wurtzite GaN with Sc on 33.3% of the cation sites, (0001) film at +3% biaxial strain, one quasi-random Ga32Sc16N48 cell, uniform polarization reversal through the layered hexagonal structure by r2SCAN+rVV10 (remark: this method missed its lab check; real films switch at far lower fields) → intrinsic E_c from the steepest slope of the path (forward) 16.5 MV/cm, theoretical intrinsic coercivity from the steepest slope of the polarization-reversal path, backward 16.5 MV/cm
polar orthorhombic (Pca21) HfO2, (001) film at -2% biaxial strain, uniform polarization reversal with oxygen crossing the cation planes, through Pbcm by PBEsol (remark: the same calculation in r2SCAN+rVV10 missed its lab check; real films switch at far lower fields) → intrinsic E_c from the steepest slope of the path (forward) 18.6 MV/cm, theoretical intrinsic coercivity from the steepest slope of the polarization-reversal path, backward 18.6 MV/cm
Ga-substituted polar orthorhombic Hf0.5Zr0.5O2 with Ga on 6.25% of cation sites and 1.56% of the O sites vacant to compensate it, (001) film at -1% biaxial strain, one quasi-random Hf15Zr15Ga2O63 cell, uniform polarization reversal with the polar and spacer layers swapping roles by r2SCAN+rVV10 (remark: this method missed its lab check; real films switch at far lower fields) → intrinsic E_c from the steepest slope of the path (forward) 8.6 MV/cm, theoretical intrinsic coercivity from the steepest slope of the polarization-reversal path, backward 6.5 MV/cm
Hf0.5Zr0.5O2 in the polar orthorhombic Pca2_1 structure doped with Sn at 6.25% of cation sites and containing uncompensated O vacancies at 3.12% of O sites, stress-free, one quasi-random Hf15Zr15Sn2O62 cell, uniform polarization reversal with the polar and spacer layers swapping roles by r2SCAN+rVV10 (remark: this method missed its lab check; real films switch at far lower fields) → intrinsic E_c from the steepest slope of the path (forward) 11.6 MV/cm, theoretical intrinsic coercivity from the steepest slope of the polarization-reversal path, backward 7.0 MV/cm
Sc-substituted polar orthorhombic ZrO2 with Sc on 6.25% of cation sites and 1.56% of the O sites vacant to compensate it, (001) film at -1% biaxial strain, one quasi-random Zr30Sc2O63 cell, uniform polarization reversal with oxygen crossing the cation planes, through Pbcm by PBEsol (remark: the same calculation in r2SCAN+rVV10 missed its lab check; real films switch at far lower fields) → intrinsic E_c from the steepest slope of the path (forward) 15.6 MV/cm, theoretical intrinsic coercivity from the steepest slope of the polarization-reversal path, backward 16.3 MV/cm
polar orthorhombic (Pca21) Hf0.5Zr0.5O2 with Ce on 6.25% of the cation sites, (111) film at -1% biaxial strain, one quasi-random Hf15Zr15Ce2O64 cell, uniform polarization reversal through the tetragonal structure by r2SCAN+rVV10 (remark: this method missed its lab check; real films switch at far lower fields) → intrinsic E_c from the steepest slope of the path (forward) 11.2 MV/cm, theoretical intrinsic coercivity from the steepest slope of the polarization-reversal path, backward 12.0 MV/cm
polar orthorhombic (Pca21) ZrO2 with In on 12.5% of the cation sites and Nb on 12.5% of the cation sites, stress-free, one quasi-random Zr24In4Nb4O64 cell, uniform polarization reversal with the polar and spacer layers swapping roles by r2SCAN+rVV10 (remark: this method missed its lab check; real films switch at far lower fields) → intrinsic E_c from the steepest slope of the path (forward) 8.3 MV/cm, theoretical intrinsic coercivity from the steepest slope of the polarization-reversal path, backward 8.7 MV/cm
Pca21-phase HfO2 doped with 6.25% La and 6.25% Sc (cation-site basis) and containing 3.12% compensating O vacancies (O-site basis), stress-free, one quasi-random Hf28La2Sc2O62 cell, uniform polarization reversal with the polar and spacer layers swapping roles by PBEsol (remark: the same calculation in r2SCAN+rVV10 missed its lab check; real films switch at far lower fields) → intrinsic E_c from the steepest slope of the path (forward) 11.8 MV/cm, theoretical intrinsic coercivity from the steepest slope of the polarization-reversal path, backward 10.0 MV/cm
In-substituted polar orthorhombic HfO2 with In on 6.25% of cation sites and 1.56% of the O sites vacant to compensate it, stress-free, one quasi-random Hf30In2O63 cell, uniform polarization reversal through the tetragonal structure by LDA (remark: the same calculation in r2SCAN+rVV10 missed its lab check; real films switch at far lower fields) → intrinsic E_c from the steepest slope of the path (forward) 15.3 MV/cm, theoretical intrinsic coercivity from the steepest slope of the polarization-reversal path, backward 15.8 MV/cm
polar orthorhombic (Pca21) ZrO2 with Ca on 3.12% of the cation sites and compensating vacancies on 1.56% of the O sites, (001) film at +2% biaxial strain, one quasi-random Zr31CaO63 cell, uniform polarization reversal with the polar and spacer layers swapping roles by r2SCAN+rVV10 (remark: this method missed its lab check; the path passes a structure below both polar states; real films switch at far lower fields) → intrinsic E_c from the steepest slope of the path (forward) 23.4 MV/cm, theoretical intrinsic coercivity from the steepest slope of the polarization-reversal path, backward 14.4 MV/cm
Mg-substituted polar orthorhombic HfO2 with Mg on 3.12% of cation sites and 1.56% of the O sites vacant to compensate it, stress-free, one quasi-random Hf31MgO63 cell, uniform polarization reversal with the polar and spacer layers swapping roles by PBEsol (remark: the same calculation in r2SCAN+rVV10 missed its lab check; another path to the same state is lower; real films switch at far lower fields) → intrinsic E_c from the steepest slope of the path (forward) 17.4 MV/cm, theoretical intrinsic coercivity from the steepest slope of the polarization-reversal path, backward 15.0 MV/cm
polar orthorhombic (Pca21) ZrO2 with V on 12.5% of the cation sites and compensating vacancies on 3.12% of the cation sites, stress-free, one quasi-random Zr27V4O64 cell, uniform polarization reversal with the polar and spacer layers swapping roles by r2SCAN (remark: the same calculation in r2SCAN+rVV10 missed its lab check; real films switch at far lower fields) → intrinsic E_c from the steepest slope of the path (forward) 8.7 MV/cm, theoretical intrinsic coercivity from the steepest slope of the polarization-reversal path, backward 4.9 MV/cm
Gd-substituted polar orthorhombic ZrO2 with Gd on 6.25% of cation sites and 1.56% of the O sites vacant to compensate it, (001) film at -3% biaxial strain, one quasi-random Zr30Gd2O63 cell, uniform polarization reversal with the polar and spacer layers swapping roles by r2SCAN+rVV10 (remark: this method missed its lab check; real films switch at far lower fields) → intrinsic E_c from the steepest slope of the path (forward) 9.8 MV/cm, theoretical intrinsic coercivity from the steepest slope of the polarization-reversal path, backward 6.4 MV/cm
polar orthorhombic Hf0.5Zr0.5O2 (space group Pca2_1) with 3.12% of the cations replaced by Ga and 1.56% of the anions replaced by F, stress-free, one quasi-random Zr16Hf15GaO63F cell, uniform polarization reversal through the tetragonal structure by r2SCAN+rVV10 (remark: this method missed its lab check; real films switch at far lower fields) → intrinsic E_c from the steepest slope of the path (forward) 13.2 MV/cm, theoretical intrinsic coercivity from the steepest slope of the polarization-reversal path, backward 11.1 MV/cm
wurtzite AlN with Sc on 25% of the cation sites, (0001) film at -3% biaxial strain, one quasi-random Al36Sc12N48 cell, uniform polarization reversal through the layered hexagonal structure by r2SCAN+rVV10 (remark: this method missed its lab check; real films switch at far lower fields) → intrinsic E_c from the steepest slope of the path (forward) 40.8 MV/cm, theoretical intrinsic coercivity from the steepest slope of the polarization-reversal path, backward 40.6 MV/cm
Gd-substituted polar orthorhombic Hf0.5Zr0.5O2 with Gd on 6.25% of cation sites and 1.56% of the O sites vacant to compensate it, (001) film at -1% biaxial strain, one quasi-random Hf15Zr15Gd2O63 cell, uniform polarization reversal through the tetragonal structure by LDA (remark: the same calculation in r2SCAN+rVV10 missed its lab check; real films switch at far lower fields) → intrinsic E_c from the steepest slope of the path (forward) 9.4 MV/cm, theoretical intrinsic coercivity from the steepest slope of the polarization-reversal path, backward 5.8 MV/cm
polar orthorhombic (Pca21) ZrO2 with Sc on 6.25% of the cation sites and compensating vacancies on 1.56% of the O sites, stress-free, one quasi-random Zr30Sc2O63 cell, uniform polarization reversal through the tetragonal structure by r2SCAN (remark: the same calculation in r2SCAN+rVV10 missed its lab check; real films switch at far lower fields) → intrinsic E_c from the steepest slope of the path (forward) 8.4 MV/cm, theoretical intrinsic coercivity from the steepest slope of the polarization-reversal path, backward 7.8 MV/cm
polar o-phase (Pca21) HfO2 containing uncompensated O vacancies at a site concentration of 1.56%, (001) film at +2% biaxial strain, Hf32O63 cell, uniform polarization reversal with the polar and spacer layers swapping roles by r2SCAN (remark: the same calculation in r2SCAN+rVV10 missed its lab check; real films switch at far lower fields) → intrinsic E_c from the steepest slope of the path (forward) 35.7 MV/cm, theoretical intrinsic coercivity from the steepest slope of the polarization-reversal path, backward 28.7 MV/cm
Y-substituted polar orthorhombic ZrO2 with Y on 6.25% of cation sites and 1.56% of the O sites vacant to compensate it, (111) film at -2% biaxial strain, one quasi-random Zr30Y2O63 cell, uniform polarization reversal through the tetragonal structure by PBEsol (remark: the same calculation in r2SCAN+rVV10 missed its lab check; real films switch at far lower fields) → intrinsic E_c from the steepest slope of the path (forward) 7.7 MV/cm, theoretical intrinsic coercivity from the steepest slope of the polarization-reversal path, backward 5.8 MV/cm
polar orthorhombic (Pca21) ZrO2 with Al on 6.25% of the cation sites, Ga on 6.25% of the cation sites and compensating vacancies on 3.12% of the O sites, stress-free, one quasi-random Zr28Al2Ga2O62 cell, uniform polarization reversal with oxygen crossing the cation planes, through Pbcm by LDA (remark: the same calculation in r2SCAN+rVV10 missed its lab check; the polar phase is strongly distorted; includes an atom's hop to another site; real films switch at far lower fields) → intrinsic E_c from the steepest slope of the path (forward) 19.9 MV/cm, theoretical intrinsic coercivity from the steepest slope of the polarization-reversal path, backward 12.3 MV/cm
Y-substituted polar orthorhombic Hf0.5Zr0.5O2 with Y on 6.25% of cation sites and 1.56% of the O sites vacant to compensate it, (111) film at -1% biaxial strain, one quasi-random Hf15Zr15Y2O63 cell, uniform polarization reversal with the polar and spacer layers swapping roles by r2SCAN+rVV10 (remark: this method missed its lab check; real films switch at far lower fields) → intrinsic E_c from the steepest slope of the path (forward) 10.3 MV/cm, theoretical intrinsic coercivity from the steepest slope of the polarization-reversal path, backward 8.5 MV/cm
Zr-doped Pca21 HfO2, 25% of cation sites, with (010)-layered dopants occupying adjacent cation planes in sequence, stress-free, Hf24Zr8O64 cell, uniform polarization reversal with oxygen crossing the cation planes, through Pbcm by LDA (remark: the same calculation in r2SCAN+rVV10 missed its lab check; real films switch at far lower fields) → intrinsic E_c from the steepest slope of the path (forward) 17.2 MV/cm, theoretical intrinsic coercivity from the steepest slope of the polarization-reversal path, backward 17.1 MV/cm
Pca21-phase Hf0.5Zr0.5O2 doped with 3.12% La and 3.12% Ga (cation-site basis) and containing 1.56% compensating O vacancies (O-site basis), stress-free, one quasi-random Hf15Zr15LaGaO63 cell, uniform polarization reversal with the polar and spacer layers swapping roles by r2SCAN+rVV10 (remark: this method missed its lab check; another path to the same state is lower; real films switch at far lower fields) → intrinsic E_c from the steepest slope of the path (forward) 12.2 MV/cm, theoretical intrinsic coercivity from the steepest slope of the polarization-reversal path, backward 13.2 MV/cm
polar orthorhombic ZrO2 (space group Pca2_1) with 6.25% of the cations replaced by Al and 3.12% of the anions replaced by F, stress-free, one quasi-random Zr30Al2O62F2 cell, uniform polarization reversal with the polar and spacer layers swapping roles by PBEsol (remark: the same calculation in r2SCAN+rVV10 missed its lab check; real films switch at far lower fields) → intrinsic E_c from the steepest slope of the path (forward) 8.3 MV/cm, theoretical intrinsic coercivity from the steepest slope of the polarization-reversal path, backward 4.2 MV/cm